Computed values

harmonic transition-state theory on optB88-vdW//rev-vdW-DF2 run on elementary step Ir(CH2CHCH2)(CO)3* → Ir(CO)3* + CH2CHCH2* over Ir(111) in the presence of 5.6 preadsorbed NH species per nm², slab area 1.61 × 10⁻¹⁴ cm² per cell (remark: the same calculation in rev-vdW-DF2 missed its lab check on clean surfaces' barriers; the layer has a lower arrangement that the search missed; the barrier may be far too high, as the path may not begin at the reactant's lowest pose; the layer rearranges into a higher form than its reference, and a lower one may exist; the search may have missed a lower arrangement of the layer; the barrier may be far too high, as the top wasn't joined to the reactant; no saddle, as the path falls straight to the products; may be too fast, as any rise to the separated fragments isn't counted) finished: log10(sr) at 300 °C, with sr the reactive sticking coefficient without blocking by the layer = 0.0
harmonic transition-state theory on optB88-vdW//rev-vdW-DF2 run on reaction chd* → cyclo[CH2CHCHCHCHCH]* + H* on Ru(0001) precovered with 2.9 CH2CHCH2 per nm², 1.02 nm² cell, chd: 1,3-cyclohexadiene (remark: the same calculation in rev-vdW-DF2 missed its lab check on clean surfaces' barriers; any barrier to entering the layer is left out; may be too fast, as any rise to the separated fragments isn't counted) finished: log10(sr) at 300 °C, with sr the reactive sticking coefficient without blocking by the layer = 0.0
harmonic transition-state theory on r²SCAN+rVV10//rev-vdW-DF2 run on *CH3CH2I → *CH3CHI + *H on PF3*-precovered Rh(111), 3.0 PF3* nm⁻², slab area 1.01 × 10⁻¹⁴ cm² per cell (remark: the same calculation in rev-vdW-DF2 missed its lab check on clean surfaces' barriers; the barrier may be too high, as the path starts above the reactants' lowest state; any barrier to entering the layer is left out; only an estimate, as no saddle converged; the slab's lower magnetic state isn't used; may be too fast, as any rise to the separated fragments isn't counted; a reactant or product has no intact minimum; further bonds break past the saddle) finished: log10(sr) at 300 °C, with sr the reactive sticking coefficient without blocking by the layer = 0.0
harmonic transition-state theory on optB88-vdW//rev-vdW-DF2 run on the reaction BH3* → BH2* + H* on Mo(110) precovered with 2.3 acac per nm², 1.75 nm² cell, acac: acetylacetonate (remark: the same calculation in rev-vdW-DF2 missed its lab check on clean surfaces' barriers; the layer has a lower arrangement that the search missed; the barrier may be too high, as the path starts above the reactants' lowest state; any barrier to entering the layer is left out) finished: log10(sr) at 300 °C, with sr the reactive sticking coefficient without blocking by the layer = 0.0
harmonic transition-state theory on RPBE//rev-vdW-DF2 run on reaction SiCl4* → SiCl3* + Cl* on Si-terminated CoSi2(111) precovered with 3.4 (Cp) per nm², slab area 1.49 × 10⁻¹⁴ cm² per cell (remark: the barrier may be too high, as the path starts above the reactants' lowest state; the surface itself rearranges; the layer rearranges into a higher form than its reference, and a lower one may exist; the search may have missed a lower arrangement of the layer; the barrier may be too low, as DFT didn't follow the whole path; may be too fast, as any rise to the separated fragments isn't counted) finished: log10(sr) at 300 °C, with sr the reactive sticking coefficient without blocking by the layer = -22.9
harmonic transition-state theory on RPBE//rev-vdW-DF2 run on the reaction Ni(CH2CHCH2)2* → Ni(CH2CHCH2)* + CH2CHCH2* on Al/Ni-terminated NiAl(110) precovered with 10.7 H per nm², 0.94 nm² cell (remark: the layer rearranges into a higher form than its reference, and a lower one may exist; may be too fast, as any rise to the separated fragments isn't counted) finished: log10(sr) at 300 °C, with sr the reactive sticking coefficient without blocking by the layer = -12.2